Calculated properties

At the DFT-r2SCAN level, a Cd_Sn center in Ni4AuCuSn2 [R-3m, no. 166] (1 out of 8) shows a unit-cell parameter a of 4.249 Å, a c of 21.01 Å, an average distance from the dopant site to its 14 nearest neighbors of 2.794 Å and a relative variation of the volume per atom of -0.150 %.
According to DFT-r2SCAN, TaWN2 [Pmn21] has a theoretical electronic band gap of 0.00 eV.
According to HSE06@PBE, W3MoS3Se5 [P3m1] has a theoretical largest energy gap near the Fermi level of 0.959 eV and a theoretical highest occupied to lowest unoccupied eigenvalue gap of 0.959 eV.
According to DFT-PBE, a ZrMoP(10-10) slab [P-62m, no. 189] (6.0 Å thick) has a theoretical electronic band gap of 0.00 eV.
According to DFT (LDA), a Pd2Ni5(100) slab [C2/m, no. 12] (4.0 Å thick) has a work function Φ of 4.97 eV.
According to DFT-PBE, InGa3Sb2As2 [Amm2, no. 38] has an E_form of -0.20 eV atom⁻¹.
According to PBE+D3(BJ), a Li_i^{×} center in rutile tin(IV) oxide (24-atom simulation cell, O-rich chemical potentials) (remark: doubtful: it includes the strain energy of another functional's geometry) has an energy of formation of -1.26 eV.
According to DFT-PBEsol, Ni3RuAl4 [Im-3m] has an electronic density of states near the Fermi level (within about 0.4 eV) of 0.451 states/eV per atom, a modulus of rigidity (Hill average) of 79.07 GPa, an E_Hill of 207.7 GPa, a maximum phonon frequency at Γ (simulation cell) of 400.4 cm^-1, a mixing energy relative to RuAl and NiAl in the Pm-3m structure of -18.46 meV atom⁻¹ and a Poisson's ratio (Hill) of 0.313.
According to DFT-PBEsol, a 3C-carborundum(110) slab [F-43m, no. 216] (20.0 Å slab, dangling bonds saturated with H) has a surface energy referenced to the bulk and molecular H2 of -0.031 J/m².
According to rVV10, MgCdPb2O4 [I4mm, no. 107] (remark: doubtful: the gap is so narrow that the bands may be inverted) has an electron band mass of 0.31 m0.
At the PBEsol+D3 level, the (110) surface of Cu4OSe [P-43m] (6.6 Å film) shows an IP of 4.90 eV.
According to DFT (LDA), a Co3Si2(11-20) slab [P-6m2, no. 187] (3.8 Å thick) has an electronic density of states near the Fermi level (within about 0.2 eV) of 1.097 states/eV per atom, a spin polarisation near the Fermi level of -24.15 % and a largest on-site spin moment of 0.502 μB.
According to DFT-PBE, a BaCo2As2(101) slab [I4/mmm, no. 139] (11.0 Å thick) has a work function Φ of 3.96 eV.
At the DFT (LDA) level, Ta2AsP [Imm2] shows an electronic density of states near the Fermi level (within about 0.4 eV) of 0.208 states/eV per atom.
According to DFT-PBE, CrTaO4 [Cmmm] (remark: doubtful: it includes the strain energy of another functional's geometry) has an E_form of -2.44 eV atom⁻¹.
According to DFT-r2SCAN, B substituting for P in pyrite-type SiP2 [Pa-3] (1 in 16) (remark: doubtful: it includes the strain energy of another functional's geometry) has an energy of substitution of 1.94 eV.